First-principles data

Crystal & Symmetry & Method & Result \\
\hline
AcCmN$_{2}$ & R-3m & DFT (r2SCAN) & ε$_{1}$ at 633 nm 6.4; imaginary part of the relative permittivity at 633 nm 4.9 \\
Rb$_{3}$Y$_{3}$NpTe$_{8}$ & R-3m & r2SCAN+rVV10 shifted to the HSE06 gap & long-wavelength refractive index 2.44; optical dielectric constant 5.96; refractive index at 589 nm 3.05; optical anisotropy Δn in the long-wavelength limit 0.224; birefringence at a wavelength of 589 nm 0.854; E$_{onset}$ (direct absorption, α = 1/μm) 1.97 eV \\
HfZrAl$_{2}$ & Amm2 & DFT (r2SCAN) & Hf 5d PDOS per atom integrated over occupied states 3.1; mean energy of the filled hafnium 5d states measured from the Fermi level -1.59 eV; Zr 4d PDOS per atom integrated over occupied states 3.1; mean energy of the filled zirconium 4d states measured from the Fermi level -1.51 eV; Al 3p PDOS per atom integrated over occupied states 2.3; mean energy of the filled aluminum 3p states measured from the Fermi level -2.66 eV \\
PuRa$_{2}$N$_{3}$ & Cmcm & DFT (r2SCAN) & magnetic moment per atom 0.00 μB per atom \\
Sc$_{5}$AgIn$_{6}$ & Immm & DFT (r2SCAN) & theoretical electronic band gap 0.00 eV \\
K2CaYbSb2 & P-4m2 & r2SCAN+rVV10 & magnitude of e²qQ/h at the Ca site 1.25 MHz; frequency of the uppermost Ca NQR line 0.267 MHz; zz component of the Sb electric-field-gradient tensor in its principal axis system 4.22 ×10²¹ V/m²; Sb-site field-gradient asymmetry parameter 0.09; magnitude of e²qQ/h at the Sb site 55.4 MHz; frequency of the uppermost Sb NQR line 16.6 MHz \\
PdSb$_{2}$F$_{12}$ & P-1 & r2SCAN+SOC & valence-band spin splitting 0.00 meV; linear-in-k valence-band spin-splitting parameter 0.00 eV Å; conduction band spin-splitting energy 0.00 meV; k-linear conduction-band spin-splitting coefficient 0.00 eV Å \\
Sr$_{2}$Ir$_{2}$Ge & C2/c & DFT (r2SCAN) & unscreened Drude plasma energy 1.81 eV; unscreened plasma energy (minimum over polarisation directions) 1.15 eV; lowest plasmon excitation energy 12.19 eV; solar absorptivity of the opaque material 54 %; visible light transmission (VLT) through a 10 nm film 29 %; width of the photon-energy range with hyperbolic dispersion 0.00 eV \\
C$_{17}$H$_{14}$Cl$_{2}$O$_{3}$ & P-1 & r2SCAN+rVV10 & C 2p PDOS per atom integrated over occupied states 2.7; carbon 2p band centre (filled states only, valence band top at zero) -5.41 eV; H 1s PDOS per atom integrated over occupied states 0.7; hydrogen 1s band centre (filled states only, valence band top at zero) -5.98 eV; O 2p PDOS per atom integrated over occupied states 4.3; oxygen 2p band centre (filled states only, valence band top at zero) -4.39 eV \\
Ba$_{4}$Cu & I4/m & DFT (r2SCAN) & D(E$_{F}$) 0.90 per eV per atom \\
Sr$_{3}$TeSe$_{2}$ & Immm & r2SCAN+rVV10 & convex hull distance ΔE$_{hull}$ 22 meV/atom; E$_{coh}$ per atom 4.54 eV/atom; density ρ 4.65 g/cm³; spin-orbit-corrected formation energy per atom -2.246 eV/atom \\
LaRuBN & P4/nmm & DFT (r2SCAN) & mean net atomic charge of La from Bader analysis 1.76 e; mean net atomic charge of Ru from Bader analysis -0.31 e; mean net atomic charge of B from Bader analysis 0.57 e; mean net atomic charge of N from Bader analysis -2.02 e \\
MgTiN$_{2}$ & Pnma & DFT (r2SCAN) & 11 component of the elastic stiffness tensor in Voigt notation 243 GPa; 12 component of the elastic stiffness tensor in Voigt notation 91.2 GPa; 13 component of the elastic stiffness tensor in Voigt notation 169 GPa; 22 component of the elastic stiffness tensor in Voigt notation 354 GPa; 23 component of the elastic stiffness tensor in Voigt notation 102 GPa; 33 component of the elastic stiffness tensor in Voigt notation 247 GPa \\
MnPtHfO$_{6}$ & P4$_{2}$nm & hybrid DFT (HSE06) & theoretical electronic band gap 2.11 eV \\
U4TiO4Se4 & C2/m & DFT (r2SCAN) & theoretical electronic band gap 0.00 eV \\
Na$_{3}$Sc$_{3}$PaSe$_{8}$ & R-3m & r2SCAN+rVV10 shifted to the HSE06 gap & ordinary index n$_{o}$ at 589 nm (E ⊥ c) 2.43; n$_{c}$(589 nm) 2.31 \\